Simulation summary

DFT (PBEsol) gives SrTaO₃ [I4/mcm, no. 140] an average DOS within approximately ±0.2 eV of the Fermi level of 0.244 states/eV per atom.